Simulation summary

compound  case  method  remark  log10 θ<sub>mol</sub>,eq (fractional, non-reactive) at 250 °C
a-SiO<sub>2</sub> (4.1 OH/nm²)  TiCl4 adsorbed on a full inhibitor layer of acetic acid (bound by AcOH + OH* → C2H3O2* + H2O; 3.4 per nm²), less one molecule per cell,, 1.45 nm² cell, gas at 10 Pa  transition-state theory on optB88-vdW//r2SCAN+rVV10  not checked against measurements; one patch of a glass that a learned potential made; the slab has a lower form; with estimated vibrations  -4.4